Computed values

Within DFT (PBE), CdHgZn2S4 (space group No. 1) (ordered, space group P1, 58% unlike pairs) (remark: doubtful: it includes the strain energy of another functional's geometry) is found to have an E_rel (reference: Cm ordering, 46% unlike pairs) of -14.30 meV per atom.
Within HSEsol, InGaAl2Sb4 (space group No. 1) (ordered, space group Cm, 54% unlike pairs) (remark: doubtful: it includes the strain energy of another functional's geometry) is found to have an E_rel (reference: Cm ordering, 46% unlike pairs) of 2.031 meV per atom.
Ga4PAsSb2 (space group No. 1) (ordered, space group P1, 58% unlike pairs) was studied in DFT (PBE), where its E_rel (reference: Cm ordering, 46% unlike pairs) equals -13.75 meV per atom.
Sn4S3Se5 (space group No. 8) (ordered, space group Cm, 33% unlike pairs) was studied in r2SCAN+D3(BJ) (remark: doubtful: it includes the strain energy of another functional's geometry), where its E_rel (reference: Cm ordering, 46% unlike pairs) equals 2.157 meV per atom.